## Cd3Hg2Zn2S7 (R3m)
DFT-r2SCAN results
mh* (harmonic average over directions): 0.354 m_e